DFT results

amorphous SiO2 with 4.1 OH per nm², tetrakis(dimethylamido)hafnium adsorbed on a full inhibitor layer of 1,2,4-triazole (bound by triazole + OH* → C2H2N3* + H2O; 3.4 per nm²), 1.45 nm² cell by optB88-vdW//r2SCAN+rVV10 (remark: not checked against measurements; one patch of a glass that a learned potential made; the slab has a lower form) => E_ads of the molecule (negative = bound) -1.27 eV
bare W(110), Mo(CO)6 adsorbed on a full inhibitor layer of methanethiol (bound by MeSH → CH3S* + ½ H2; 8.1 per nm²), 1.48 nm² cell by r2SCAN+rVV10 (remark: not checked against measurements) => E_ads of the molecule (negative = bound) -0.44 eV
bare Ru(0001), benzotriazole adsorbed, 1.01 nm² cell by rev-vdW-DF2//r2SCAN+rVV10 (remark: this method missed its lab check on desorption) => E_ads of the molecule (negative = bound) -2.73 eV
amorphous Si3N4 with surface densities of 4.3 NH2 and 4.3 NH per nm², Mo(CO)6 adsorbed on a full inhibitor layer of trichloro(propyl)silane (bound by Si(nPr)Cl3 + H* → SiC3H7Cl2* + HCl; 2.6 per nm²), 1.16 nm² cell by HSE06-D3(BJ)//r2SCAN+rVV10 (remark: not checked against measurements; one patch of a glass that a learned potential made; the slab has a lower form) => E_ads of the molecule (negative = bound) -0.66 eV